Calculated properties

compound	case	theory	remark	C_Q(¹⁷O) [MHz]	quadrupolar asymmetry parameter ηQ
a-InGaZnO4 model prepared by cooling at 270 K/ps	O atom (of a hydroxyl; neighbours Ga at 1.93 Å (which has 4 O), In at 2.35 Å (6 O); H at 0.975 Å; 0.97 Å from the defect) at interstitial H (charge +1; as a hydroxyl; nearest metals Ga at 2.4 Å, In at 2.6 Å, In at 2.8 Å, Zn at 2.9 Å and Ga at 3.1 Å)	LAK on r2SCAN geometries	such values missed their lab check; a learned potential made the glass	-6.35	0.44